crystal; symmetry; system; method; remark; result
CaY2O4; Cmcm; La_{Ca} defect, in the growth that favours it most; r2SCAN with HSE06 band edges; further charges may be stable; formation energy with Fermi level at valence band top (charge +1) -4.75 eV
IrSbS; Pbca; V_{Ir} defect, in the growth that favours it most; r2SCAN with HSE06 band edges; -; "formation energy with Fermi level at valence band top (charge 0) 2.13 eV; formation energy with Fermi level at valence band top (charge -1) 3.02 eV; formation energy with Fermi level at valence band top (charge -2) 4.44 eV; formation energy with Fermi level at valence band top (charge -3) 6.16 eV"
Cu6NbVTe8; P-42m; Mo on V's site, in the growth that favours it most; r2SCAN+rVV10 with HSE06 band edges; further charges may be stable; "formation energy with Fermi level at valence band top (charge +1) -0.35 eV; formation energy with Fermi level at valence band top (charge -1) 2.02 eV"
monoclinic HfO2; -; Ar_{i} defect, in the growth that favours it most; r2SCAN with HSE06 band edges; -; "formation energy with Fermi level at valence band top (charge +2) 3.78 eV; formation energy with Fermi level at valence band top (charge +1) 5.49 eV; formation energy with Fermi level at valence band top (charge 0) 6.76 eV; formation energy with Fermi level at valence band top (charge -1) 12.04 eV; formation energy with Fermi level at valence band top (charge -2) 18.13 eV"
Te2SeO7; Pmn21; C on O's site, site 2a at 0 0.66 0.56, in equilibrium with the phases into which the crystal would decompose; r2SCAN+rVV10 with HSE06 band edges; further charges may be stable; "formation energy with Fermi level at valence band top (charge +2) 1.41 eV; formation energy with Fermi level at valence band top (charge +1) 3.42 eV; formation energy with Fermi level at valence band top (charge 0) 5.24 eV; formation energy with Fermi level at valence band top (charge -1) 7.18 eV; formation energy with Fermi level at valence band top (charge -2) 10.04 eV"
Sn(SO3)2; P2_1/c; V_{O} defect, site 4e at 0.27 0.16 0.21, in the growth that favours it most; r2SCAN with HSE06 band edges; -; "formation energy with Fermi level at valence band top (charge +2) -1.15 eV; formation energy with Fermi level at valence band top (charge +1) -0.21 eV; formation energy with Fermi level at valence band top (charge 0) 1.58 eV; formation energy with Fermi level at valence band top (charge -1) 4.69 eV; formation energy with Fermi level at valence band top (charge -2) 8.29 eV"
Cs2GeCl6; Fm-3m; Ba_{Cs} defect, in the growth that favours it most; r2SCAN+rVV10 with HSE06 band edges; further charges may be stable; "formation energy with Fermi level at valence band top (charge +1) -1.97 eV; formation energy with Fermi level at valence band top (charge -1) 3.98 eV"
ordered Mg0.25Hg0.25Cd0.5Se; I-42m; F_{Se} defect, in the growth that favours it most; r2SCAN+rVV10 with HSE06 band edges; -; "formation energy with Fermi level at valence band top (charge +1) 0.87 eV; formation energy with Fermi level at valence band top (charge -1) 3.61 eV"